Computed values

| crystal | case | method | remark | ΔE_TS relative to the clean surface (gas-phase reference for both) [eV] |
|---|---|---|---|---|
| the reaction HCOOH* → HCOO* + H* on Ru(0001) precovered with 1.9 chd per nm² | 1.59 nm² cell, chd: 1,3-cyclohexadiene | r2SCAN+rVV10//rev-vdW-DF2 | the same calculation in rev-vdW-DF2 missed its lab check on clean surfaces' barriers; the clean surface's cell may differ in width | -0.01 |
| reaction Rh(acac)(cod)* → Rh(CH3C(O)CHC(CH2)O)(cod)* + H* on Rh(211) precovered with 11.2 B per nm² | 1.78 nm² cell, acac: acetylacetonate, cod: 1,5-cyclooctadiene | optB88-vdW//rev-vdW-DF2 | the same calculation in rev-vdW-DF2 missed its lab check on clean surfaces' barriers; the surface itself rearranges; the clean surface was searched harder than the layer; it binds differently on the clean surface | 0.45 |